Simulation summary

| formula | case | functional | remark | result |
|---|---|---|---|---|
| clean RuAl(110) surface | Cl atom (in ClIn; bonded to In, and to Ru of the surface) of reacted InCl3 (split into ClIn (on Ru) and 2 × Cl (on Al and Ru)), θ = 1.00 nm⁻² | r²SCAN+rVV10 | other products may be lower | internuclear distance of the chlorine-indium bond 2.56 Å; length of the Cl-Ru bond to the substrate 2.45 Å; height z (z = 0 at the top heavy atom of the adsorbate-free surface) 2.5 Å |
| amorphous InGaZnO₄ with a surface OH density of 6.9 nm⁻² | Cl atom (bonded to In, and to In of the surface) of intact adsorbed InCl3, θ = 0.86 nm⁻² | r²SCAN+rVV10 | one small patch, and a learned potential made the glass; the surface is metastable, as it has a lower form; partly dissociated, with a bond stretched by over 18%; a bond of the surface opens | internuclear distance of the chlorine-indium bond 2.75 Å; length of the Cl-In bond to the substrate 2.50 Å; height z (z = 0 at the top heavy atom of the adsorbate-free surface) 0.4 Å |